Calculated properties

When Pd14YSb in P4/mmm is calculated with r2SCAN, the E_f is -0.32 eV atom⁻¹. When USeI in Pmmn is calculated with r²SCAN+rVV10, the E_f is -1.38 eV atom⁻¹. We ran r2SCAN on Sr2PdO4 in I4/mmm and found that its E_f is -2.01 eV atom⁻¹. When ZnCrY2C in P4/mmm is calculated with r2SCAN, the E_f is -0.34 eV atom⁻¹. When Pb3Sn2GeTe6 in C2/m is calculated with r²SCAN+rVV10, the E_f is -0.33 eV atom⁻¹. When Sc3Sb2 in Pnma is calculated with r2SCAN, the E_f is -0.96 eV atom⁻¹. We ran r²SCAN+rVV10 on C6H6N6S in P21/c and found that its E_f is 0.15 eV atom⁻¹. We ran r²SCAN+rVV10 on Cs2CaYbSb2 in P-4m2 and found that its E_f is -0.99 eV atom⁻¹. When InAgAu2 in I4/mmm is calculated with r2SCAN, the E_f is -0.15 eV atom⁻¹. We ran r2SCAN on Li13P4N10Br3 in Fm-3m and found that its E_f is -1.08 eV atom⁻¹. We ran r²SCAN+U on OsFeSr4O8 in Cmmm and found that its E_f is -2.54 eV atom⁻¹. When AlZn2Ni in Pmmn is calculated with r2SCAN, the E_f is -0.26 eV atom⁻¹. When CrNi9In2 in P4/mmm is calculated with r2SCAN, the E_f is -0.02 eV atom⁻¹. When Zr4Te5Se in C2/m is calculated with r²SCAN+rVV10, the E_f is -1.10 eV atom⁻¹. When (NH4)2Co(H2P2O7)2·2H2O in P-1 is calculated with r²SCAN+U+rVV10, the E_f is -1.49 eV atom⁻¹. When CeCs2S2Br2 in I4/mmm is calculated with r²SCAN+rVV10, the E_f is -1.97 eV atom⁻¹. When GaFe2Sc in Pmma is calculated with r2SCAN, the E_f is -0.27 eV atom⁻¹. When PuSrRb2Br6 in P21/c is calculated with r²SCAN+U, the E_f is -2.10 eV atom⁻¹. When Ga4Au5Pd in C2/m is calculated with r2SCAN, the E_f is -0.24 eV atom⁻¹. We ran r2SCAN on Cu5O13P3 in P21/m and found that its E_f is -1.54 eV atom⁻¹. We ran r²SCAN+rVV10 on GeSCl in Cm and found that its E_f is -0.63 eV atom⁻¹. When SnAuPd3 in Cmcm is calculated with r2SCAN, the E_f is -0.31 eV atom⁻¹. We ran r²SCAN+rVV10 on Cs2Th2S5 in Cmce and found that its E_f is -2.09 eV atom⁻¹. When SrCaMnS3 in Cmcm is calculated with r2SCAN, the E_f is -1.95 eV atom⁻¹. When Nb2TaFeSe10 in Pm is calculated with r²SCAN+rVV10, the E_f is -0.72 eV atom⁻¹. When GaCuRhNb in F-43m is calculated with r2SCAN, the E_f is -0.38 eV atom⁻¹. We ran r2SCAN on Hf2TaFe3 in P4/mmm and found that its E_f is -0.11 eV atom⁻¹. We ran r2SCAN on Ga3CoLa3Si2 in P-62m and found that its E_f is -0.59 eV atom⁻¹. When Sn4Ir3RhSr2 in P-4m2 is calculated with r2SCAN, the E_f is -0.57 eV atom⁻¹. When Ga2TeSeS in Cc is calculated with r²SCAN+rVV10, the E_f is -0.59 eV atom⁻¹. When ZrEr2Rb2S6 in C2/m is calculated with r²SCAN+rVV10, the E_f is -2.10 eV atom⁻¹. When AuAg in Pmma is calculated with r2SCAN, the E_f is -0.07 eV atom⁻¹. As measured, Ag0.5Au0.5 (alloy, Fm-3m) has a formation enthalpy of -0.95 kcal/mol (solid solution).